First-principles data

At the r2SCAN with HSE06's shift level, Se50Ge25Te16Si9 glass (remark: a learned potential made the glass) shows an optical constant n at 1550 nm of 2.722. According to r2SCAN with HSE06's shift, Ge36Se35Te29 glass (remark: a learned potential made the glass) has an optical constant n at 1550 nm of 3.388. According to r2SCAN with HSE06's shift, Sb48Te37Si15 glass (remark: a learned potential made the glass) has an optical constant n at 1550 nm of 5.024. At the r2SCAN with HSE06's shift level, Ge42Se31As27 glass (remark: a learned potential made the glass) shows an optical constant n at 1550 nm of 4.058. According to r2SCAN with HSE06's shift, S42As39Ge19 glass (remark: a learned potential made the glass) has an optical constant n at 1550 nm of 2.776. According to r2SCAN with HSE06's shift, amorphous Ge24Te48S28 (remark: a learned potential made the glass) has an optical constant n at 1550 nm of 3.156. At the r2SCAN with HSE06's shift level, Sb54Te46 glass (remark: a learned potential made the glass) shows an optical constant n at 1550 nm of 5.576. According to r2SCAN with HSE06's shift, Se56Ge27Te10Sb7 glass (remark: a learned potential made the glass) has an optical constant n at 1550 nm of 2.793.